{"compound": "theta-Al2O3", "system": "vacancy–Hf complex (V_Al–Hf_Al), charge +1, spin 3/2, on the Al site with 4 O at a mean 1.77 Å and the Al site with 4 O at a mean 1.77 Å, about Cs symmetry, nucleus: Al with 6 O at 1.87 to 2.00 Å, 1.89 Å from the atom with the most spin, mean of 2 alike", "method": "HSE", "remark": "the ground state is unsure; the isotropic part lacks core polarization", "smallest-magnitude principal value of the ²⁷Al hyperfine tensor [MHz]": -6.66, "²⁷Al principal hyperfine constant A_ii (middle in magnitude) [MHz]": -7.62, "largest-magnitude principal component of A(²⁷Al) [MHz]": -7.94}
{"compound": "argutite (GeO2)", "system": "Al–Al complex (Al_Ge–Al_Ge), charge -1, spin 1/2, about Cs symmetry, nucleus: Al with 6 O at 1.84 to 2.01 Å, part of the defect, 2.01 Å from the atom with the most spin", "method": "HSE", "remark": "the isotropic part lacks core polarization", "smallest-magnitude principal value of the ²⁷Al hyperfine tensor [MHz]": -10.9, "²⁷Al principal hyperfine constant A_ii (middle in magnitude) [MHz]": -13.7, "largest-magnitude principal component of A(²⁷Al) [MHz]": -13.9}
{"compound": "wurtzite AlN", "space_group": "P63mc, hexagonal", "system": "Zn–Ca complex (Zn_Al–Ca_Al), charge -1, spin 1/2, about Cs symmetry, nucleus: Al with 4 N at 1.87 to 1.90 Å, 4.5 Å from the atom with the most spin, mean of 2 alike", "method": "HSE", "remark": "rough, as it's sensitive to the k-mesh; the isotropic part lacks core polarization", "smallest-magnitude principal value of the ²⁷Al hyperfine tensor [MHz]": 1.15, "²⁷Al principal hyperfine constant A_ii (middle in magnitude) [MHz]": 1.16, "largest-magnitude principal component of A(²⁷Al) [MHz]": 4.89}
{"compound": "zircon-type HfSiO4", "system": "Si–Al complex (Si_Hf–Al_Si), charge 0, spin 1/2, about C1 symmetry, nucleus: Al with 4 O at 1.73 to 1.87 Å, part of the defect, 1.87 Å from the atom with the most spin", "method": "HSE", "remark": "a lower, rearranged state exists; the isotropic part lacks core polarization", "smallest-magnitude principal value of the ²⁷Al hyperfine tensor [MHz]": -10.8, "²⁷Al principal hyperfine constant A_ii (middle in magnitude) [MHz]": -12.9, "largest-magnitude principal component of A(²⁷Al) [MHz]": -13.7}
{"compound": "h-BN", "system": "B–Al complex (B_N–Al_B), at the measured lattice, charge +1, spin 1/2, about Cs symmetry, nucleus: Al with 3 N at 1.77 to 1.99 Å, part of the defect, 2.19 Å from the atom with the most spin", "method": "HSE", "remark": "the isotropic part lacks core polarization", "smallest-magnitude principal value of the ²⁷Al hyperfine tensor [MHz]": 143, "²⁷Al principal hyperfine constant A_ii (middle in magnitude) [MHz]": 144, "largest-magnitude principal component of A(²⁷Al) [MHz]": 194}